Computed values

| formula | space group | case | method | DOS within ~0.4 eV of EF [states/eV per atom] | E(pair) − E(isolated defects) [eV] |
|---|---|---|---|---|---|
| Pt2Ni4Al5Ga | #107 | near configuration | r2SCAN meta-GGA | 0.392 | 0.167 |